DFT results

MEAM (force field) predicts that Mn<sub>3</sub>Fe<sub>4</sub> [No. 160] (remark: not the ground state) has an atomic volume of 12.1 Å³/atom.

HSE06 hybrid DFT predicts that a neutral C-on-Si antisite (next to 1 C) in SnSi4C2Ge3 [Cm] (30-atom cell, from the pure elements) (remark: doubtful: it includes the strain energy of another functional's geometry) has a formation enthalpy of 1.97 eV.

r2SCAN meta-GGA predicts that In<sub>4</sub>AlAsSb<sub>4</sub> [No. 1] has a lattice constant a of 4.514 Å, a unit cell dimension b of 6.372 Å and a unit-cell parameter c of 11.93 Å.

r²SCAN+SOC gives Zr2Ta2AlC3 [P3m1] a N(E) within ~0.4 eV of E<sub>F</sub> of 0.309 states/eV per atom.